According to PBE+D3(BJ), MoReS2Se2 in P3m1, no. 156 (at 4.5 GPa) has a lattice constant a of 3.135 Å, a lattice constant c of 11.94 Å, a volumetric mass density of 8.236 g/cm³, an average nearest-neighbour interatomic distance of 2.424 Å, a minimum first-shell coordination distance d_min of Mo of 2.383 Å and a first-shell Mo bond distance (max.) of 2.505 Å.